{"formula": "amorphous InGaZnO4 cooled from the melt at 270 K/ps", "case": "O atom (bonded to 1 Ga and 3 Zn; 3.25 Å from the defect) at an O vacancy (charge 0; the missing O was bonded to 1 In, 1 Ga and 2 Zn; nearest metals In at 1.6 Å, Zn at 1.8 Å, Ga at 2.3 Å, Zn at 2.8 Å and Ga at 3.4 Å)", "xc": "HSE06 on r2SCAN geometries", "remark": "such values missed their lab check; a learned potential made the glass", "¹⁷O quadrupolar coupling constant C_Q [MHz]": -3.62}